amorphous 4:1:1 indium-gallium-zinc oxide, O atom (neighbours In at 2.09 Å (which has 5 O), In at 2.10 Å (5 O), In at 2.13 Å (5 O), In at 2.26 Å (5 O); 2.72 Å from the defect) at an O vacancy (charge 0; the missing O was bonded to 3 In and 2 Zn; nearest metals In at 1.5 Å, In at 2.3 Å, In at 2.4 Å, Zn at 2.4 Å and Zn at 2.5 Å)
functional: r2SCAN
remark: such values missed their lab check; a learned potential made the glass
¹⁷O C_Q: 2.84 MHz
asymmetry η_Q of the quadrupole coupling tensor: 0.20

N-decorated O vacancy near the interface of amorphous La₂O₃ on amorphous SiO₂, 0.5 Å into the amorphous La2O3 from interface 1
functional: r2SCAN
remark: one site in one model; shallow levels aren't counted; includes a wider rearrangement of the stack
equilibrium trap charge state with E_F at E_v of a-La₂O₃: 2 e
equilibrium charge state at E_F = E_C in a-La₂O₃: -1 e

surface reaction SiI₃N(CH₃)₂(ads) → SiI₂N(CH₃)₂(ads) + I(ads) on ScSi(010) with mixed Sc/Si termination (c < a < b)
functional: harmonic transition-state theory on RPBE//rev-vdW-DF2
remark: it probably has a faster way to split; no saddle, as the path falls straight to the products; a reactant or product has no intact minimum
lg(k_rev/s⁻¹) at 300 °C, site-normalised, unit coverages: -15.6

inward diffusion of N at the W(110) surface, the most weakly bound atom of an adsorbed layer of 10.5 N atoms/nm² (6 per cell), with the others left on the surface, from its most stable site on the surface to that up to 2.15 Å deep
functional: rev-vdW-DF2
remark: not checked against measurements; the saddle leads to a state with another adatom moved
overall energy barrier without zero-point correction: 1.73 eV
zero-point energy (ZPE) contribution to the activation barrier: -0.01 eV
frequency factor at 300 °C: 7e+12 s⁻¹

hydroxylated (1̄11) surface of monoclinic HfO₂ with 2.3 terminal and 2.3 bridging OH groups per nm², S atom (bonded to O and Cl, and to O of the surface; accepting an H bond from O) of intact adsorbed SOCl2, coverage 0.76 per nm²
functional: PBEsol ΔSCF on r²SCAN+rVV10 geometries
remark: its lab check passed, but had no case like this; partly dissociated, with a bond stretched by over 18%; at best metastable, as a reacted form is lower; less sure, as electrons probably drifted into a level that the hole pulls down
S 2p3/2 BE (vs. E_vac of the adsorbate-free surface, one-point calibration to experiment): 171.70 eV

clean Mo(100) surface after uptake of 2.5 Br atoms/nm², reaction Br(g) → Br(surface), 0.79 nm² cell
functional: RPBE//r²SCAN+rVV10
remark: r2SCAN+rVV10 missed its lab check; r2SCAN+rVV10's magnetism here may be an artefact
mean reaction energy between zero coverage and this coverage: -3.67 eV

monoclinic ZrO2 [P21/c], F on O's site next to Ti on Zr's site, charge -1, spin 1, on the O site with 3 Zr at a mean 2.09 Å, about C1 symmetry, nucleus: O with 3 Zr at 2.12 to 2.18 Å and 1 Ti at 2.27 Å, 2.27 Å from the atom with the most spin
functional: PBEsol on HSE06 geometries
remark: the sign means little, as η is near 1
nuclear quadrupole coupling constant of ¹⁷O: -0.04 MHz

amorphous In-Zn oxide (In:Zn = 2:1), In atom (bonded to 6 O; 3.68 Å from the defect) at an O vacancy (charge 0; the missing O was bonded to 3 In; nearest metals In at 1.6 Å, In at 2.0 Å, In at 2.4 Å, Zn at 3.1 Å and In at 3.5 Å)
functional: LAK on r²SCAN geometries
remark: such values missed their lab check, which had only other elements; a learned potential made the glass
¹¹⁵In NQCC (C_Q): -92 MHz

the gas-phase dissociative electron attachment e⁻ + TeCl(NEt2) → TeCl⁻ + NEt2
functional: ωB97M-V//ωB97X-D3(BJ)
remark: not checked against measurements
thermochemical reaction threshold ΔE(0 K): -0.40 eV

amorphous In-Ga-Zn oxide (In:Ga:Zn = 1:4:1), O atom (bonded to 1 In and 2 Ga at 1.81 to 2.12 Å), defect-free, quenched sample 8
functional: HSE06 on r²SCAN geometries
remark: such values missed their lab check; a learned potential made the glass
¹⁷O C_Q: 5.49 MHz

hydroxyl-covered (0001) face of alpha-Al₂O₃ with 15.3 bridged OH groups/nm², band of the Al-O stretch of OH bonded to two Al (mixed with the symmetric Mo-F stretch of F bonded to Mo; 3 modes per cell) at the reacting site after the step O-H* + MoF6 → O-MoF5* + HF, 1.4 nm² cell
functional: PBEsol
remark: such values missed their lab check in r2SCAN+rVV10; the product may have lower forms; less sure, as it couples to atoms that were held
intensity-weighted mean harmonic frequency: 681 1/cm

first transition state for In–N bond cleavage in In(NH₂)₂(NH₃)-NHIn(NH₂)₂(NH₃) (InN cluster model) by HF in water, 3 further explicit waters, etchant at 1 mol/L, a path on which the metal first binds the new group; at this point: In-F forms
functional: B3LYP-D4/C-PCM
In-N bond distance (bond to the leaving group): 2.184 Å
imaginary-mode frequency ν_i (magnitude): 81 1/cm
bond-forming In–F distance: 2.693 Å
angle between the incoming and leaving groups at the reaction center: 78 deg

amorphous Si₂N₂O network, reaction Si-N + CH3OH → Si-OCH3 + H-N of one molecule with one Si-N bond, at one 1.72 Å bond picked as typical, with the attacked Si bonded to 4 N, and the leaving N to 3 Si at angles of 118° and 128° to the bond
functional: transition-state theory on r²SCAN+rVV10
remark: not checked against measurements; a learned potential made the glass; other bonds change too; the attacked bond doesn't fully break; no tunnelling or back reaction
log₁₀ A (pre-exponential factor A in s⁻¹, with zero-point correction, 25 °C): 15.1
log₁₀ k (k in s⁻¹, from the reactant complex, 400 °C): 9.0
log10 per-bond rate (s⁻¹, equilibrated with 1 bar of gas, 400 °C): -22.9
log₁₀ A (pre-exponential factor A in s⁻¹, with zero-point correction, 400 °C): 14.0
log₁₀ k (k in s⁻¹, from the reactant complex, 900 °C): 10.8
log10 per-bond rate (s⁻¹, equilibrated with 1 bar of gas, 900 °C): -12.0

defective CaTiO₃ in the perovskite structure with 1 Ca vacancy and 1 Ti-site W per 8 f.u., lowest arrangement found, stress-free, space group P1, pseudocubic axes a ≤ b ≤ c
functional: PBEsol
remark: the same calculation in r2SCAN+rVV10 missed its lab check; the perovskite cell's tilts and polarity may come from its cation order; the cell is polar, so this may be a frozen ferroelectric's response
ω_soft (E ∥ a): 82 1/cm
soft-mode frequency (E ∥ b): 80 1/cm
soft-mode wavenumber along c: 82 1/cm
proportion of the ionic dielectric response along a arising from the soft phonon: 0.11
soft-mode fraction of the ionic dielectric constant along b: 0.39
proportion of the ionic dielectric response along c arising from the soft phonon: 0.14

InAlP2 (P-4m2) with C on 6.25% of the P sites (1.4×10²¹ cm⁻³), ordered alloy, periodic array of neutral dopants, at the undoped r2SCAN lattice, no spin-orbit coupling
functional: r2SCAN
remark: not checked against measurements
dopant-induced VB edge shift (host-core reference): 0.101 eV
spectral weight P_Km(k) of the valence band edge state: 98 %
C contribution to the valence band maximum: 4.7 %
ΔE_C on doping (host-core aligned): 0.089 eV
unfolded spectral weight of the conduction band minimum: 98 %
projection of the CBM state onto C: 2.2 %

cubic STO, Mn substitutional on Sr (Mn_Sr)
functional: DD-RSH-CAM
remark: a further charge may be stable; this method missed its lab check
lowest stable charge state: 0.00 e